DFT results

Ti8SiC3 (space group R-3m), Ta substituting for Ti (3-fold site), 1 in 16 / DFT-LDA / density of states within about 0.4 eV of the Fermi level: 0.746 states/eV per atom
rock-salt InAs (space group Fm-3m), neutral Au interstitial, 32-atom cell / HSE12s / density of states within about 0.4 eV of the Fermi level: 0.395 states/eV per atom
Pt7Cu (space group Fm-3m) / r2SCAN+SOC / density of states within about 0.4 eV of the Fermi level: 1.071 states/eV per atom
InBi4Se7 (space group P-3m1), neutral native indium interstitial, periodic cell with 36 atoms / HSE06+D3(BJ) / density of states within about 0.4 eV of the Fermi level: 0.233 states/eV per atom
ordered Zr0.75Ti0.25FeH (space group Fmm2) / PBEsol+SOC / density of states within about 0.4 eV of the Fermi level: 0.596 states/eV per atom / largest spin moment on one atom: 1.284 μB / largest orbital moment on one atom, in size: 0.036 μB
TaSe2 (space group Cm) / N12 / density of states within about 0.4 eV of the Fermi level: 0.650 states/eV per atom
Sn2Si4CGe5 (space group R3), antimony at the tin position (next to 4 Ge), dopant: Sb, 25% / r²SCAN / density of states within about 0.4 eV of the Fermi level: 0.233 states/eV per atom
MgIn2Bi (space group P4/mmm), cadmium at the indium position, site fraction 1/16 / HSE (remark: doubtful) / density of states within about 0.4 eV of the Fermi level: 0.383 states/eV per atom
AuNiSb (space group F-43m) / SCAN+rVV10 / density of states within about 0.4 eV of the Fermi level: 0.542 states/eV per atom
ordered W0.75Mo0.25 (space group C2/m), lead at the molybdenum position, site fraction 1/8 / r²SCAN / density of states within about 0.4 eV of the Fermi level: 0.435 states/eV per atom
Sr5Ag2In (space group Fmmm) / r2SCAN+SOC / density of states within about 0.4 eV of the Fermi level: 0.730 states/eV per atom
Y3RhSi3 (space group P-1), silver at the rhodium position, site fraction 1/4 / SOGGA11 / density of states within about 0.4 eV of the Fermi level: 0.572 states/eV per atom